Computed values

Crystal, Symmetry, System, Theory, Remark, Result
PtPd4Cu4, "I4/mmm, tetragonal", "(001) face, 7.4-Å-thick slab", PET-OMAD-S (machine-learned potential), -, surface energy 1.8 J/m²
La2ZnIn, "P4/mmm, tetragonal", "(110) face, 8.0-Å-thick slab", HSE06, doubtful: it includes the strain energy of another functional's geometry, surface energy 0.9 J/m²
HfIrGe, "P63mc, hexagonal", "(11-20) face, 10.6-Å-thick slab", PBEsol, "doubtful: the cells may differ in a second way, such as a distortion that only some of them made, so their differences needn't come from the stated change", surface energy 1.6 J/m²
LaHBr2, "P63/mmc, hexagonal", "two-dimensional (2D) nanosheet, 3 layers thick", HSEsol, -, electron affinity 2.8 eV
Y2ScIn3Se6, C2/m, "(010) surface, 12.0 Å film", PBEsol, -, ionization potential 3.7 eV
CuRu5Pt2Zn2, "C2, monoclinic", -, HSE06, -, formation energy 0.1 eV per atom
V2Au3, P4/nmm, "(110) surface, 4.6 Å film", PBEsol, not the ground state, work function 4.7 eV
TiMoCu, "P4/nmm, tetragonal", "neutral antisite copper on the titanium sublattice, 24 atoms/cell", r²SCAN, doubtful: the result may have an error that comes from the set-up or the analysis, mean outward shift of the defect site's first shell of neighbours -0.021 Å